Compound  System  Method  Remark  Trap energy ET − EV for the +2/+1 transition, with EV of 4H-SiC [eV]  Trap energy ET − EV for the +2/0 transition, with EV of 4H-SiC [eV]  Trap energy ET − EV for the +1/0 transition, with EV of 4H-SiC [eV]
near-interface V_O at the 4H-SiC(1-100)/SiO2 interface  1.2 Å deep in the a-SiO2 layer measured from interface 2, bonded to 2 Si  r2SCAN meta-GGA  one site in one model; one charge is only metastable; the same calculation in HSE06 missed its lab check  -0.29  -0.26  -0.23